Computed values

Calculations on barium substituting for hafnium neighboring tin substituting for hafnium (BaHf–SnHf) in monoclinic hafnium oxide (charge -1, spin 1/2, about C1 symmetry, nucleus: Hf with 8 O at 2.05 to 2.85 Å, 2.14 Å from the atom with the most spin) with r²SCAN on HSE06 geometries yield a spin density integrated over the atom's Voronoi cell of -0.007 electrons.

Calculations on Si on C's site next to interstitial F in 4H-SiC in P63mc (4H polytype, charge 0, spin 1/2, on the hexagonal site of C, about Cs symmetry, nucleus: Si with 3 C at 1.87 to 1.88 Å and 1 Si at 2.18 Å, 2.18 Å from the atom with the most spin, mean of 2 alike) with r²SCAN on HSE06 geometries (remark: this charge is never the stable one) yield a spin density integrated over the atom's Voronoi cell of 0.017 electrons.